Computed values

Compound & System & Functional & Remark & Stable charge q for E_F at the VBM of orthorhombic Hf0.5Zr0.5O2 [e] & Most stable charge state for E_F at the conduction band minimum of orthorhombic Hf0.5Zr0.5O2 [e] \\
\hline
oxygen vacancy with an added hydrogen atom near the interface of orthorhombic Hf0.5Zr0.5O2(100) deposited on amorphous Al2O3 & d_int = 0.7 Å (in a-Al2O3, from interface #1) & HISS & one site in one model; shallow levels aren't counted; the passivant doesn't stay bonded at the defect; its depth differs with its charge & 3 & 1 \\